Hg2BeTe3 (space group Cmc2_1, no. 36), temperature: 300 by Boltzmann equation in PBEsol -> PBEsol-BTE ⟨κ_lat⟩ at 300 K 1.20 W/(m·K), smallest eigenvalue of κ_lat (PBEsol, phonon BTE, T = 300 K) 1.06 W/(m·K), lattice thermal conductivity anisotropy κ_max/κ_min at 300 K (PBEsol, BTE) 1.28, mean relative phonon linewidth at 300 K (BTE, PBEsol) 3.36 %, κC/(κP + κC) at T = 300 K (PBEsol phonon BTE) 5.99 %